Calculated properties

## W₄IrRh₃Ni₁₆ intermetallic (No. 215)
SG4 results
remark: doubtful: it includes the strain energy of another functional's geometry
excess enthalpy over a mechanical mixture of F4̄3m WRhNi₄ and F4̄3m WIrNi₄: 0.394 meV/atom